DFT results

Sn2PbSi(010) in P21/m, film thickness 8.9 Å; PBEsol; DOS within ~0.2 eV of EF: 0.358 states/eV per atom
Heusler TiFe2Sn in Fm-3m, (110) surface, 4.2 Å film; PBE (remark: doubtful); DOS within ~0.2 eV of EF: 1.580 states/eV per atom
MnP-type NiGe; LDA; DOS within ~0.2 eV of EF: 0.302 states/eV per atom
AuAg(11-20) in R-3m, film thickness 5.9 Å; PW91 (remark: doubtful); DOS within ~0.2 eV of EF: 0.409 states/eV per atom
hcp Pt(11-20), film thickness 9.7 Å; WC (remark: doubtful); DOS within ~0.2 eV of EF: 1.640 states/eV per atom
TaW(010) in P2/m, film thickness 11.3 Å; PBEsol (remark: doubtful); DOS within ~0.2 eV of EF: 0.842 states/eV per atom
CuSe2(010) in Pnnm, film thickness 12.5 Å; PBE+D3(BJ); DOS within ~0.2 eV of EF: 0.526 states/eV per atom
CrCdSTe(11-20) in P3m1, film thickness 5.7 Å; PBEsol (remark: doubtful); DOS within ~0.2 eV of EF: 0.179 states/eV per atom; spin polarisation of the electronic states near the Fermi level: 94.95 %
Ti2Al2CN(010) in Imm2, film thickness 4.2 Å; PBEsol; DOS within ~0.2 eV of EF: 0.649 states/eV per atom
WPt in P4/mmm; r2SCAN; DOS within ~0.2 eV of EF: 0.672 states/eV per atom; mean Fermi velocity ⟨vF⟩: 4.848 10⁵ m/s
hcp Ag in P63/mmc, (0001) surface, 9.5 Å film; LDA; DOS within ~0.2 eV of EF: 0.302 states/eV per atom
NiSi2 in Fm-3m, (111) surface, 15.6 Å film; PBE; DOS within ~0.2 eV of EF: 0.326 states/eV per atom
Ag2CuSn in Pmn21; PBE; DOS within ~0.2 eV of EF: 0.265 states/eV per atom
BaIn4, (100) surface slab, around 7 angstroms thick, outermost indium swapped out for aluminum; r2SCAN+rVV10 (remark: doubtful); DOS within ~0.2 eV of EF: 0.737 states/eV per atom
CoPd in R-3m, (11-20) surface, 4.0 Å film; PBE; DOS within ~0.2 eV of EF: 1.637 states/eV per atom; spin polarisation of the electronic states near the Fermi level: -78.96 %; largest local magnetic moment (spin contribution): 2.061 μB
CoNiB2(010) in Amm2, film thickness 4.4 Å; PBE; DOS within ~0.2 eV of EF: 0.693 states/eV per atom
Ti2CrSi6 in C222; PBE; DOS within ~0.2 eV of EF: 0.364 states/eV per atom
CsCl-type CoFe(110), film thickness 4.0 Å; r2SCAN; DOS within ~0.2 eV of EF: 0.668 states/eV per atom; spin polarisation of the electronic states near the Fermi level: -54.08 %; largest local magnetic moment (spin contribution): 3.010 μB
MnP-type IrSi; rVV10; DOS within ~0.2 eV of EF: 0.399 states/eV per atom
FeNiZnSn(110) in P4mm, film thickness 6.4 Å; WC; DOS within ~0.2 eV of EF: 0.732 states/eV per atom; spin polarisation of the electronic states near the Fermi level: -18.54 %; largest local magnetic moment (spin contribution): 2.677 μB
In, (001) surface slab, around 7 angstroms thick, outermost indium swapped out for antimony; r2SCAN; DOS within ~0.2 eV of EF: 0.707 states/eV per atom
VO2(R), (001) surface plane, film thickness 5.6 Å; PBEsol; DOS within ~0.2 eV of EF: 0.490 states/eV per atom; spin polarisation of the electronic states near the Fermi level: 94.92 %; largest local magnetic moment (spin contribution): 1.087 μB
CaYAgGe in C2/m; PBE; DOS within ~0.2 eV of EF: 0.626 states/eV per atom
Fe3Si in Fm-3m, (110) surface, 7.9 Å film; PBEsol; DOS within ~0.2 eV of EF: 0.873 states/eV per atom; spin polarisation of the electronic states near the Fermi level: -29.77 %; largest local magnetic moment (spin contribution): 2.562 μB